HSE06 run on HfNCl [R-3m] finished: calculated bandgap energy = 3.2 eV [observed: band gap = 3.5 eV (β, indirect, approximate)]